Au [Fm-3m], 1/2[1-10](111) slip by LDA on r2SCAN geometries (remark: not checked against measurements) => unstable stacking fault energy γ_usf with relaxation only normal to the slip plane 299 mJ/m²